First-principles data

At the rev-vdW-DF2 level, an ordered monolayer of the amine C10H6F17N (R-NH2 → RNH2*, R = 1H,1H,2H,2H-perfluorodecyl) on clean Ta(110) single-crystal surface (remark: this kind of calculation missed its lab check) shows a most stable coverage by energy per molecule (among 2.61, 3.26 and 3.72) of 2.61 molecules/nm².
According to r²SCAN+rVV10 on rev-vdW-DF2 geometries, an ordered monolayer of the carboxylic acid C9H18O2 (R-COOH → RCOO* + ½ H2, R = octyl) on uncoated θ-TaN(0001) whose outermost layer is Ta (remark: this kind of calculation missed its lab check; at one density or more, a carboxylate has bent over, and binds through its carbon too) has a most stable coverage by energy per molecule (among 3.84, 4.48 and 5.38) of 3.84 molecules/nm².
According to optB88-vdW on rev-vdW-DF2 geometries, an ordered monolayer of the silanetriol C11H27NO3Si (O-H* + R-Si(OH)3 → O-Si(OH)2R* + H2O, R = 11-aminoundecyl) on 4H-SiC(0001), with one OH on each top Si atom (remark: this kind of calculation missed its lab check; on the hexagonally stacked one of this polytype's two terraces; the silanes aren't cross-linked) has a most stable coverage by energy per molecule (among 3.49, 4.07 and 4.88) of 4.07 molecules/nm².
According to optB88-vdW on rev-vdW-DF2 geometries, an ordered monolayer of the carboxylic acid C7H6O2 (R-COOH → RCOO* + H*, R = phenyl, H* on a surface anion) on pristine AlN(10-10) (remark: this kind of calculation missed its lab check) has a most stable coverage by energy per molecule (among 2.59, 3.24 and 4.32) of 3.24 molecules/nm².
According to r²SCAN+rVV10 on rev-vdW-DF2 geometries, an ordered monolayer of the thiol C6H6S (R-SH → RS* + ½ H2, R = phenyl) on bare WC(0001), ending in W (remark: this kind of calculation missed its lab check; at one density or more, a ring has leant over, and binds through its carbons) has a most stable coverage by energy per molecule (among 3.42, 3.9 and 4.55) of 3.42 molecules/nm².
According to rev-vdW-DF2, an ordered monolayer of the phosphonic acid C12H11O3P (R-PO(OH)2 → RPO3H* + ½ H2, R = biphenyl-4-yl) on bare Ni(111) (remark: this kind of calculation missed its lab check) has a most stable coverage by energy per molecule (among 3.21, 3.85 and 4.81) of 3.85 molecules/nm².
At the rev-vdW-DF2 level, an ordered monolayer of the alkyne C6H10 (R-C≡CH → RCC* + ½ H2, R = butyl) on clean Ir(111) single-crystal surface (remark: this kind of calculation missed its lab check) shows a most stable coverage by energy per molecule (among 3.93, 4.49 and 5.24) of 3.93 molecules/nm².